At the r2SCAN+D4 level, AlNbCl8 (Cmcm) shows a total magnetic moment per atom of 0.0 Bohr magnetons per atom. According to r²SCAN, ThUAs2 (R-3m) (remark: the magnetic order is undecided) has a total magnetic moment per atom of 0.7 Bohr magnetons per atom. When Mn0.5Cr0.5O2 (alloy, orthorhombically distorted rutile, CaCl2 type, Pnnm) is measured, the saturation moment per atom is 0.107 μB. At the PBE+U level, manganese(II) chromate (Cmcm) shows a total magnetic moment per atom of 0.0 Bohr magnetons per atom. At the r2SCAN+rVV10 level, I2LaN2Ta (P2/m) shows a total magnetic moment per atom of 0.0 Bohr magnetons per atom. According to r²SCAN, O5TiV2 (C2/c) has a total magnetic moment per atom of 0.0 Bohr magnetons per atom. When CuFe2O4 (spinel, Fd-3m) is measured, the saturation moment per atom is 0.186 μB (from saturation magnetisation). At the r²SCAN level, cupric ferrite (Cm) shows a total magnetic moment per atom of 0.7 Bohr magnetons per atom. According to rev-vdW-DF2, Cl6TaTl (C2/c) has a total magnetic moment per atom of 0.0 Bohr magnetons per atom. According to PBE, LuTiTaO6 (Cc) has a total magnetic moment per atom of 0.0 Bohr magnetons per atom. According to r2SCAN+rVV10, CsLi3Mn4Sb4 (I4mm) has a total magnetic moment per atom of 0.0 Bohr magnetons per atom. At the r²SCAN level, FeMn2MoO6 (R3) shows a total magnetic moment per atom of 0.4 Bohr magnetons per atom. At the r2SCAN+rVV10 level, Cl6Cs3Lu (P2_1/c) shows a total magnetic moment per atom of 0.0 Bohr magnetons per atom. According to r2SCAN+rVV10, BaCaSb (Pnma) has a total magnetic moment per atom of 0.3 Bohr magnetons per atom. According to r2SCAN+rVV10, BiCd2I7 (R-3) has a total magnetic moment per atom of 0.0 Bohr magnetons per atom. At the PBEsol level, OTi3 (P6/mmm) shows a total magnetic moment per atom of 0.0 Bohr magnetons per atom. According to PBE, BaMn2NiO6 (Cmcm) has a total magnetic moment per atom of 0.0 Bohr magnetons per atom. At the r2SCAN+D4 level, boron fluoride oxide (Pnma) shows a total magnetic moment per atom of 0.0 Bohr magnetons per atom.